Computed values

Na₂UO₂(BO₃) (space group Cmcm, orthorhombic) by r2SCAN+U => heat capacity per unit mass at constant volume and 298 K 0.447 J g⁻¹ K⁻¹
Ca₅SnTe₆ (space group C2/m, monoclinic) by r2SCAN+rVV10 => heat capacity per unit mass at constant volume and 298 K 0.268 J g⁻¹ K⁻¹
MgZn₄O₅ (space group P3m1, trigonal) by DFT (r2SCAN) => heat capacity per unit mass at constant volume and 298 K 0.534 J g⁻¹ K⁻¹
Ba₄MgSi₂N₆ (space group Fddd, orthorhombic) by DFT (r2SCAN) => heat capacity per unit mass at constant volume and 298 K 0.350 J g⁻¹ K⁻¹
CaNi₂O₄ (space group P2/c, monoclinic) by r2SCAN+U => heat capacity per unit mass at constant volume and 298 K 0.594 J g⁻¹ K⁻¹
IrTe₆Br₃ (space group R3̄c, rhombohedral) by r2SCAN+rVV10 => heat capacity per unit mass at constant volume and 298 K 0.202 J g⁻¹ K⁻¹
Cu₂InO₄ (space group I4₁/a, tetragonal) by DFT (r2SCAN) => heat capacity per unit mass at constant volume and 298 K 0.440 J g⁻¹ K⁻¹
Cr(N₂H₅)₂(SO₄)₂ (space group P1̄, triclinic) by r2SCAN+rVV10 => heat capacity per unit mass at constant volume and 298 K 0.895 J g⁻¹ K⁻¹
Ba₂ZrTiN₄ (space group P4mm, tetragonal) by DFT (r2SCAN) => heat capacity per unit mass at constant volume and 298 K 0.343 J g⁻¹ K⁻¹
Li₂HgGeSe₄ (space group I4̄2m, tetragonal) by r2SCAN+rVV10 => heat capacity per unit mass at constant volume and 298 K 0.302 J g⁻¹ K⁻¹
BaMnF₄ (space group Cmc2₁, orthorhombic) by r2SCAN+U => heat capacity per unit mass at constant volume and 298 K 0.504 J g⁻¹ K⁻¹
SiH₂ (space group P2₁/m, monoclinic) by r2SCAN+rVV10 => heat capacity per unit mass at constant volume and 298 K 1.27 J g⁻¹ K⁻¹
V₂SiO₅ (space group Fddd, orthorhombic) by r2SCAN+U => heat capacity per unit mass at constant volume and 298 K 0.650 J g⁻¹ K⁻¹
ZrNBr (space group Pmmn) by r2SCAN+rVV10 => heat capacity per unit mass at constant volume and 298 K 0.332 J g⁻¹ K⁻¹
Mn2FeF6 (space group P42/mnm) by r2SCAN+U => heat capacity per unit mass at constant volume and 298 K 0.702 J g⁻¹ K⁻¹
BaGa₂O₄ (space group Cmc2₁, orthorhombic) by DFT (r2SCAN) => heat capacity per unit mass at constant volume and 298 K 0.400 J g⁻¹ K⁻¹